Computed values

Ag4Al5 (Cm) was studied in r2SCAN meta-GGA, where its E_f equals 0.00 eV per atom.
Within r2SCAN meta-GGA, NaNiUS4 (P21/m, #11) is found to have an E_f of -1.16 eV per atom.
Rh4ZnGa3 (Pmmm, #47) was studied in r2SCAN meta-GGA, where its E_f equals -0.72 eV per atom.
Pb3Bi2S6 (C2/m, #12) was studied in r²SCAN+rVV10, where its E_f equals -0.57 eV per atom.